Crystal & Symmetry & System & Functional & Remark & Result \\
\hline
wurtzite GaN with 25% Zn and 25% Zr on the cation sublattice & - & stress-free, Ga24Zn12Zr12N48 SQS supercell, one configuration & HSE06 & this method missed its lab check & calculated energy band gap (counting any defect levels) 2.64 eV \\
BH3* dissociation to BH2* + H* on F/Ir(111) with 7.8 F atoms/nm² & - & A = 1.03 nm² & optB88-vdW//rev-vdW-DF2 & the same calculation in rev-vdW-DF2 missed its lab check on clean surfaces' barriers; any barrier to entering the layer is left out; no saddle was found on the path & peak energy of the proposed reaction pathway with respect to the gaseous reactant -2.31 eV \\
bare RuAl (110) substrate & - & C atom (in CO; bonded to O, and to Ru of the surface) of reacted COS (split into CO (on Ru) and S (on Al and Ru)), at a coverage of 1.00/nm² & PBEsol ΔSCF on r2SCAN+rVV10 geometries & its lab check passed, but had no case like this; other products may be lower & Fermi-referenced C 1s XPS binding energy calibrated to a single measured peak 285.72 eV \\
amorphous In-Ga-O with In:Ga = 1:2 & - & O atom (bonded to 2 In and 2 Ga; to 1 In and 2 Ga without the defect; 2.93 Å from the defect) at an O vacancy (charge +2; the missing O was bonded to 1 In and 2 Ga; nearest metals Ga at 1.8 Å, Ga at 2.2 Å, In at 2.7 Å, Ga at 3.5 Å and Ga at 3.5 Å) & r2SCAN & such values missed their lab check; a learned potential made the glass; includes a lasting rearrangement of the glass & ¹⁷O quadrupolar coupling constant C_Q 3.27 MHz; EFG asymmetry parameter η 0.75 \\
SiO2/Si0.75Ge0.25(001) stack with the Si0.75Ge0.25 coherently strained to silicon & - & Si atom (bonded to 3 O at 1.64 to 1.66 Å and 1 Si at 2.51 Å; 1.3 Å from the defect's centre; 3.7 Å into the amorphous SiO2 from the interface) at an O vacancy (charge 0; 4.5 Å into the amorphous SiO2 from the interface) in a stack & HSE06 ΔSCF & atoms' shifts narrowly missed their lab check; one small model of the interface; the alloy is an ordered stand-in; the frozen core made Si's shifts 12% too large in test molecules; includes this model's interface dipole & EB(Si 2p) − ⟨EB⟩(Si 2p inside defect-free Si0.75Ge0.25) 3.92 eV \\
monoclinic HfO2 & P21/c & native hafnium interstitial (Hf_i), charge -1, spin 1/2, about C1 symmetry, nucleus: Hf with 7 O at 2.03 to 2.27 Å, 5.09 Å from the atom with the most spin & PBEsol on HSE06 geometries & hardly checked against measurements for such a metal; the orbital term is left out, and may be large; the isotropic part lacks core polarization & isotropic component of the ¹⁷⁷Hf hyperfine tensor 10.5 MHz; axial part (A∥ − A_iso)/2 of the ¹⁷⁷Hf hyperfine tensor -0.36 MHz \\
an isolated pair of neutral Na and Au atoms & - & lowest electronic state found, positive if the Au end is positive & scalar-relativistic r2SCAN & - & electric dipole moment μ(r = 1.2 Å) -0.01 D; electric dipole moment μ(r = 1.3 Å) -2.12 D; electric dipole moment μ(r = 1.4 Å) -4.19 D; electric dipole moment μ(r = 1.5 Å) -4.69 D; electric dipole moment μ(r = 1.6 Å) -4.97 D; electric dipole moment μ(r = 1.8 Å) -5.31 D \\
hydroxylated monoclinic ZrO2 (-111) surface with a bridging OH density of 4.5 nm⁻² & - & H2O adsorbed on a full inhibitor layer of 3-hexyne (bound by hexyne + H* → C6H11*; 3.0 per nm²), at a gas pressure of 10 Pa, in a 1.33 nm² simulation cell & transition-state theory on rev-vdW-DF2//r2SCAN+rVV10 & r2SCAN+rVV10 missed its lab check on layers' densities and losses & log10 θeq of the intact molecule at 250 °C, neglecting reactions -2.4 \\
a-In–Ga–Zn–O with cation ratio In:Ga:Zn = 1:1:2 & - & O atom (bonded to 1 In, 1 Ga and 2 Zn; 3.22 Å from the defect) at an O vacancy holding two H (charge +2; as one H on metal and a hydroxyl; the missing O was bonded to 2 In and 2 Zn; nearest metals Zn at 1.8 Å, In at 2.1 Å, In at 2.4 Å, Zn at 3.0 Å and Ga at 3.4 Å) & r2SCAN & not checked against measurements; a learned potential made the glass; without the cell's charged background, about 0.2 eV higher per unit of positive charge; with the core hole its sign may differ & initial-state O 1s core-level shift (CLS) from the mean O binding energy in the defect-free film -0.52 eV; initial-state O 1s core-level binding energy shift relative to the same atom in the defect-free structure 0.05 eV \\
clean (100) surface of TiN & - & reaction Mo(PhEt)2 → C16H19Mo* + H* (by C-H scission, on the surface's metal atoms; Mo(PhEt)2 = bis(ethylbenzene)molybdenum) at a full inhibitor layer of butanethiol (bound by BuSH → C4H9S* + ½ H2; 5.6 per nm²), at a gas pressure of 10 Pa, in a 1.78 nm² simulation cell & transition-state theory on optB88-vdW//r2SCAN+rVV10 & not checked against measurements; a structure isn't fully relaxed; from a constrained structure, not a true saddle; the inhibitors move aside, over an unknown barrier; the reference layer relaxed to a lower form; with estimated vibrations & log10 γ (γ = reaction probability per collision) at 250 °C -41.5 \\
amorphous Si3N4 with 4.3 NH2 and 4.3 NH per nm² & - & reaction Ta(NtBu)(NMe2)3 → TaC10H27N4* (in which the surface's N-Si bond parts; Ta(NtBu)(NMe2)3 = (tert-butylimido)tris(dimethylamido)tantalum), 1.16 nm² cell & r2SCAN+rVV10 & not checked against measurements; its edge-sharing tetrahedra may be unusually reactive; one patch of a glass that a learned potential made; other bonds change too; the slab has a lower form & final-state energy with products adsorbed, relative to reactants at infinite separation -1.62 eV \\
amorphous InGaZnO4 cooled from the melt at 270 K/ps & - & Zn atom (neighbours O at 1.91, 1.97, 1.98, 2.16 and 2.47 Å; nearest metal In at 2.99 Å), quenched sample no. 1, free of defects & HSE06 ΔSCF on r2SCAN geometries & not checked against measurements; a learned potential made the glass & Zn 2p XPS binding energy shift vs. the mean over Zn atoms in the defect-free film 0.32 eV \\
hydrogenated amorphous silicon carbon nitride (SiCN:H) with 39 at.% H (model composition Si36N22C28H54) & - & reaction Si-C + HBr → Si-Br + H-C of one molecule with one Si-C bond, at one 1.89 Å bond picked for a low transition state, with the attacked Si bonded to 1 H, 2 N and 1 C, and the leaving C to 1 H and 3 Si at angles of 99°, 112° and 124° to the bond, with the molecule beside it, before it reacts & r2SCAN+rVV10 & the glass is a bond-switching model & Si···C separation of the attacked centre and the leaving atom 1.88 angstrom; Si–Br distance (attacked atom to the molecule's Br) 4.25 angstrom; distance between the Br of the molecule and the transferred H 1.47 angstrom; C(leaving)–H(transferred) distance 3.62 angstrom \\
Mg–Sr pair (neutral atoms, isolated) & - & pair energy minus the sum of the isolated-atom energies, lowest state found & scalar-relativistic r2SCAN & not checked against measurements & interaction potential at an internuclear distance of 1.8 Å 7.714 eV; interaction potential at an internuclear distance of 2 Å 4.822 eV; interaction potential at an internuclear distance of 2.2 Å 3.218 eV; interaction potential at an internuclear distance of 2.4 Å 2.127 eV; interaction potential at an internuclear distance of 2.6 Å 1.324 eV; interaction potential at an internuclear distance of 2.8 Å 0.843 eV \\
amorphous In-Ga-O with In:Ga = 1:1 & - & O atom (bonded to 3 In and 1 Ga; 3.93 Å from the defect) at an O vacancy holding one H (charge -1; as H on metal; the missing O was bonded to 1 In and 2 Ga; nearest metals Ga at 1.9 Å, Ga at 2.0 Å, In at 2.2 Å, In at 3.1 Å and Ga at 3.2 Å) & HSE06 on r2SCAN geometries & such values missed their lab check; a learned potential made the glass; it may ionize in a larger cell; metals trap two of the electrons, and in HSE06 such forms are almost never as stable as charge +1 & ¹⁷O quadrupolar coupling constant C_Q -2.74 MHz \\
amorphous In-Zn oxide (In:Zn = 1:1) & - & In atom (bonded to 5 O at 2.06 to 2.21 Å) (the higher in coupling of 2 such), defect-free, quenched sample 2 & r2SCAN with semicore states & such values missed their lab check, which had only other elements; a learned potential made the glass & QCC C_Q for In-115 267 MHz \\
CNC(CH2)NC adsorbed on Ru(0001) precovered with 7.9 CH per nm² & - & 1.02 nm² cell & rev-vdW-DF2 & the layer rearranges into a lower form than its reference; the layer has a lower arrangement that the search missed & q_ads (Bader) -1.21 e; ΔΦ (after minus before adsorption) 0.01 eV; maximum harmonic vibrational wavenumber of the adsorbate 3104 cm⁻¹ \\
W (110), bare & - & pentakis(dimethylamido)tantalum adsorbed, supercell area of 1.13 nm² & r2SCAN+rVV10 & the adsorbed molecule has a nearly broken bond & minimum interatomic distance between N of the adsorbed molecule and W of the substrate surface 2.20 angstrom; minimum interatomic distance between Ta of the adsorbed molecule and W of the substrate surface 2.96 angstrom; minimum interatomic distance between C of the adsorbed molecule and W of the substrate surface 2.66 angstrom; maximum fractional increase in the molecule's Ta-N bond length upon adsorption 24 %; Bader net charge of the adsorbate -0.85 e \\
Cl-terminated Si(001)-(2×1) with one subsurface C atom directly below the reaction site & - & reaction H(g) + Cl* → HCl(g) (abstraction by a radical) at a surface Si atom, surface supercell of 2.36 nm² & rev-vdW-DF2//r2SCAN+rVV10 & r2SCAN+rVV10 missed its lab check on barriers & surface reaction barrier from the adsorbed reactant, E_act 0.16 eV; ETS relative to separated reactants 0.10 eV; reverse barrier from the adsorbed products 0.84 eV; effective energy barrier including the desorption step (largest climb from any state to any later state) 0.24 eV \\
gaseous ZnCl(Me-amd) & - & name: chloro(N,N'-dimethylacetamidinato)zinc & ωB97M-V//ωB97X-D3(BJ) & not checked against measurements & first vertical ionization energy 8.04 eV; adiabatic ionization potential 7.82 eV; electron affinity (adiabatic) 0.09 eV; anion VDE 1.27 eV \\
splitting of chemisorbed PF3 into adsorbed PF2 and a fluorine adatom on Si-terminated MoSi2(112) with the tetragonal structure & - & - & harmonic transition-state theory on optB88-vdW//rev-vdW-DF2 & the same calculation in rev-vdW-DF2 missed its lab check on barriers & log10 of the forward rate coefficient in s⁻¹ at 200 °C 12.0; log10 of the forward rate coefficient in s⁻¹ at 300 °C 12.1; log10 of the forward rate coefficient in s⁻¹ at 400 °C 12.2; log₁₀(k_−1/s⁻¹), reverse step, per site with θ = 1 for each reacting adsorbate, T = 300 °C -1.0; common logarithm of the reaction probability per molecule striking the surface from the gas at 300 °C -2.1 \\
H-covered Si(001)-2×1, with one As atom just under the site & - & reaction H* + H* → H2(g) (recombinative desorption) at neighbouring atoms of two dimers in one row (Si-H and Si-H), 2.36 nm² cell & rev-vdW-DF2//r2SCAN+rVV10 & r2SCAN+rVV10 missed its lab check on barriers & Ea 1.50 eV; reverse barrier from the adsorbed products 0.37 eV \\
the aqueous reaction HF + In(OH)2(OGa(OH)2(H2O))(H2O) → Ga(OH)3(H2O) + InF(OH)2(H2O) & - & undissociated molecules at 1 mol/L in pure water, no explicit solvent & LC-ωPBE-D3(BJ)/SMD//B3LYP-D4 & checked against only a few measurements; the continuum hydrates HF too weakly & free energy of reaction ΔGr (T = 25 °C) -9.8 kJ mol⁻¹ \\
cleavage of the Si–Ge bond by aqueous HF2⁻ in the Si(GeH3)2(OH)-GeH3 cluster model of SiGe & - & 3 additional explicit water molecules, 1 M etchant, associative mechanism & ωB97M-V/C-PCM//B3LYP-D4 & this method missed its lab check; ωB97M-V's barriers for Ge and SiGe are far above those from measured etch rates & ΔG‡ at 25 °C (maximum rise in G from the reactants or any prior minimum) 63.6 kJ mol⁻¹; log₁₀(k_TST/s⁻¹) per bond (25 °C, [etchant] = 1 M) 1.6 \\